First-principles data

## AuMn (Pm-3m)
PBEsol results
a: 3.137 Å
expt.: a = 3.255 Å (β, CsCl type)

## Zr3Cu4Si2 (P-62m)
SevenNet-l3i5 (machine-learned potential) results
ΔHf: -0.5 eV atom⁻¹

## ordered Sc0.25In0.25Al0.5N (#166), (11-20) surface, film thickness 6.2 Å
PBE results
average nearest-neighbor distance: 1.956 Å
geometric slab thickness excluding atomic radii: 5.079 Å
smallest interatomic separation: 1.879 Å

## SrPd2P2 (I4/mmm), (100) surface, 8.4 Å film
LDA results
remark: doubtful: it includes the strain energy of another functional's geometry
surface formation energy: 1.1 J m-2